{"compound": "CdSb2S4", "space_group": "R-3m", "method": "r²SCAN+D3(BJ)", "mean electron effective mass [m_e]": 0.25}
{"compound": "LiAlO2", "space_group": "P63/mmc", "method": "GGA-PBEsol", "mean electron effective mass [m_e]": 0.46}